DFT results

Within r²SCAN, rhombohedral Sc4Rh2PdCu (R-3m) is found to have an ε″ (interband, 0.5 eV) of 102, an ε″ (interband, 0.75 eV) of 39, an ε″ (interband, 1 eV) of 22, an ε″ (interband, 1.25 eV) of 12, an ε″ (interband, 1.5 eV) of 9.1 and an ε″ (interband, 2 eV) of 9.6.